With Stillinger-Weber (force field), we obtain for Zn2CdHgS4 (space group P-42m, no. 111) a bulk elastic modulus of 76 GPa. Calculations on Fe3Sn (space group Fm-3m, no. 225) with PBEsol yield a bulk elastic modulus of 172 GPa. Calculations on HfTaN2 (space group P-6m2) with PET-OMAD-S (machine-learned potential) yield a bulk elastic modulus of 276 GPa. Calculations on In5GaP3As3 (space group P31m, no. 157) with PET-OMat-S (machine-learned potential) yield a bulk elastic modulus of 54 GPa.